Calculated properties

Formula; Symmetry; System; Functional; Result
Mo2NbHfN4; P-3m1, No. 164; P-3m1-ordered, unlike-pair fraction 33%; PET-OMat-S (machine-learned potential); "Voigt–Reuss–Hill shear modulus 140.7 GPa; isotropic Young's modulus in the Voigt–Reuss–Hill (VRH) scheme 365.0 GPa; Γ-point frequency of the computational cell's topmost phonon branch 622.6 cm^-1; energy per atom referenced to the P3m1 atomic arrangement 0.444 meV/atom; Poisson's ratio (Hill) 0.297; vL (polycrystal) 6.938 km/s"
Cr3Ni; Pm-3n; -; PET-OMat-S (machine-learned potential); E_f 0.1 eV atom⁻¹
PdGeSi; P4/nmm, No. 129; -; DFT-PBEsol; volume per atom 17 A^3/atom
PdPt5Ti4; P4/mmm, No. 123; -; r2SCAN+SOC; electronic DOS in a window of about ±0.2 eV centered on the Fermi energy 1.049 states/eV per atom
GaLiRu4Ge2; P4/mmm, No. 123; -; DFT-PBEsol; E_f -0.2 eV atom⁻¹
AlRbAsH; P63mc, No. 186; -; PET-OMAD-S (machine-learned potential); "Voigt–Reuss–Hill shear modulus 22.53 GPa; isotropic Young's modulus in the Voigt–Reuss–Hill (VRH) scheme 55.65 GPa; single-crystal elastic constant C11 74.55 GPa; single-crystal elastic constant C12 29.66 GPa; single-crystal elastic constant C13 16.29 GPa; single-crystal elastic constant C33 51.20 GPa"
ZrHf5Se8; P1, No. 1; -1% [001] uniaxial strain; DFT-r2SCAN; "largest Se–ligand distance in the first coordination shell 2.929 Å; average transverse strain 0.342 %"
Ni3CuIr4; Amm2, No. 38; -; MACE-MPA-0 (machine-learned potential); energy per atom referenced to the Fmm2 atomic arrangement 2.717 meV/atom
BiCd2AcO6; R3, No. 146; -; DFT-r2SCAN; conduction-band effective mass 0.28 mₑ
MgNi5; P-62m; -; MACE-MPA-0 (machine-learned potential); B0 116 GPa
AuLi3I4; Amm2, No. 38; -; vdW-DF3-opt1; theoretical electronic band gap 1.5 eV
CdMn3O4; Pmmm, No. 47; in the Mg3CdO4 lattice; DFT-HSE06; maximum atom-resolved spin moment 4.574 μ_B